Calculated properties

Task: estimate the r²SCAN result for Ta substituting for Zr (site 2 of 2) in HfZr3O8 (I-42m) (1 in 12).
Answer: energy of substitution 3.48 eV

Q: What does r²SCAN give for Mo substituting for Zr in monoclinic ZrO2 (P21/c) (1 in 8)?
A: The energy of substitution is 5.67 eV.